Calculated properties

r²SCAN gives CdZn6S7 [R3m] an E_f of -0.96 eV/atom.

r²SCAN+rVV10 gives Ta2ZrVN4 [P4mm] (remark: not the ground state; doubtful) an E_f of -1.32 eV/atom.